Calculated properties

diffusion of Y along the Σ11 (113)[11̄0] symmetric tilt GB in fcc Rh | r2SCAN (remark: this method missed its lab check) | segregation energy from the Rh lattice interior, most stable bulk site as reference (negative = stable segregation): -0.73 eV